Calculated properties

[r²SCAN+rVV10] InGaZnO₄ with an amorphous structure, reaction Ga-O + CH3OH → Ga-OCH3 + H-O of one molecule with one Ga-O bond, at one 1.91 Å bond picked for a low transition state, with the attacked Ga bonded to 5 O, and the leaving O to 2 Ga and 1 In at angles of 104° and 105° to the bond, at the transition state (remark: a learned potential made the glass; other bonds change too): Bader atomic charge Q of the attacked gallium centre = 1.95 e, net Bader charge on the departing O = -1.31 e, net atomic charge of the molecule's O from Bader analysis = -1.22 e, net Bader charge on the transferring H = 0.64 e
[r²SCAN+rVV10] amorphous Ga2O3, reaction Ga-O + NH3 → Ga-NH2 + H-O of one molecule with one Ga-O bond, at one 1.79 Å bond picked for a low transition state and for a low product, with the attacked Ga bonded to 4 O, and the leaving O to 2 Ga at an angle of 103° to the bond, at the transition state (remark: a learned potential made the glass; other bonds change too; the attacked bond doesn't fully break): Bader atomic charge Q of the attacked gallium centre = 1.89 e, net Bader charge on the departing O = -1.28 e, net atomic charge of the molecule's N from Bader analysis = -1.38 e, net Bader charge on the transferring H = 0.61 e